{"compound": "amorphous SiO₂ surface with an F coverage of 4.1 nm⁻²", "system": "etch step (*O)SiF3 + H(g) → *O• + SiHF3(g) (H• breaking the last Si-O back bond, from the Si side; once the site has reacted with 2 HF), Si site with initial d(Si–F) = 1.56, 1.57, 1.57 Å and d(Si–O) = 1.60 Å, 1.45 nm² supercell", "method": "r²SCAN+rVV10", "remark": "not checked against measurements; one patch of a glass that a learned potential made; one site of one small amorphous model; the surface is metastable, as it has a lower form", "E_ads before reaction (negative = bound) [eV]": -0.09}
{"compound": "(2×1) Si(100) with H on every dimer atom, one each", "system": "etch step I(g) → I (on its neighbour Si), with the surface's Si-Si (the named bond) parted, and Si-H formed (the first reaction of I• near the Si-Si dimer bond of (*Si)2(*SiH)SiI), lateral cell area of 1.18 nm²", "method": "rev-vdW-DF2//r²SCAN+rVV10", "remark": "not checked against measurements; the gas has taken charge in one state, which semilocal DFT tends to put too low; without the halogen atom's spin-orbit coupling", "E_ads before reaction (negative = bound) [eV]": -0.75}
{"compound": "OH-terminated β-Ga₂O₃(010) with 5.8 terminal OH/nm² plus 5.8 bridging OH/nm²", "system": "reaction O-In(NMe2)2* + H2O → O-In(NMe2)(OH)* + HNMe2 (co-reactant's ligand exchange; following O-H* + In(NMe2)3 → O-In(NMe2)2* + HNMe2; the grafted In is bonded to one O and two OH of the surface), 1.37 nm² slab cell", "method": "ωB97M-V//r²SCAN+rVV10", "remark": "not checked against measurements", "E_ads before reaction (negative = bound) [eV]": -0.74, "reaction energy from separated reactants to separated products, best site found [eV]": -0.65, "E_rxn with the gaseous product still adsorbed, relative to the separated reactants [eV]": -1.17}
{"compound": "(0001)-oriented α-Al₂O₃ with a hydroxylated surface, 15.3 bridge-bonded OH per nm²", "system": "reaction O-Co(C5H5)* + H2O → O-Co(OH)* + CpH (co-reactant's ligand exchange; following O-H* + CoCp2 → O-Co(C5H5)* + CpH; the grafted Co is bonded to one O and two OH of the surface), 1.37 nm² slab cell", "method": "RPBE//r²SCAN+rVV10", "remark": "not checked against measurements; the reference surface isn't in its lowest form; the reference surface relaxed to a lower form; the surface rearranged as it relaxed", "E_ads before reaction (negative = bound) [eV]": -0.24, "reaction energy after desorption of the gaseous product, relative to the separated reactants [eV]": 0.38, "E_rxn with the gaseous product still adsorbed, relative to the separated reactants [eV]": 0.61, "energy needed to release the adsorbed product into the gas phase [eV]": -0.23}
{"compound": "β-Si3N4(0001) with 6.0 NH2 and 6.0 NH per nm²", "system": "reaction N-H* + AlHMe2 → N-AlMe2* + H2 (first ligand exchange), 1.50 nm² cell", "method": "r²SCAN+rVV10", "remark": "not checked against measurements", "adsorption energy E_ads of the reactant (negative = exothermic) [eV]": -1.66, "ΔE from infinitely separated reactants to infinitely separated products [eV]": -1.14, "overall reaction energy at the most favourable site found (isolated reactants → isolated products) [eV]": -1.58, "net energy change for adsorption plus surface reaction, starting from separated reactants and excluding product desorption [eV]": -1.22, "energy change on desorption of the product molecule (adsorbed → gas) [eV]": 0.08}
{"compound": "H-terminated 4H-SiC(112̄0)", "system": "reaction NH3(g) + H* → NH2* + H2(g) (exchange with a surface group; the two bonds swap partners) at a surface Si atom, periodic cell with a 1.07 nm² cross section", "method": "r²SCAN+rVV10", "remark": "not checked against measurements", "adsorption energy E_ads of the reactant (negative = exothermic) [eV]": -0.18, "ΔE from infinitely separated reactants to infinitely separated products [eV]": -0.41, "net energy change for adsorption plus surface reaction, starting from separated reactants and excluding product desorption [eV]": -0.46, "energy change on desorption of the product molecule (adsorbed → gas) [eV]": 0.04}
{"compound": "otherwise Cl-passivated Ge(001)-2×1 surface", "system": "reaction C2H4(g) → C2H4* (addition to dangling bonds; one C atom bonds to each site) at the two atoms of one dimer (bare Ge and bare Ge), 2.56 nm² slab cell", "method": "HSE06-D3(BJ)//r²SCAN+rVV10", "remark": "not checked against measurements", "E_ads before reaction (negative = bound) [eV]": -1.11, "reaction energy relative to the separated reactants [eV]": -1.78}
{"compound": "ZnF2(110)", "system": "ligand transfer F* + GaCl3 → Cl* + GaFCl2, which hands Cl to a top Zn atom (originally bonded to 5 F), 1.65 nm² cell", "method": "r²SCAN+rVV10", "remark": "not checked against measurements", "E_ads before reaction (negative = bound) [eV]": -2.16, "ΔE_r from isolated reactants to desorbed products [eV]": 0.10}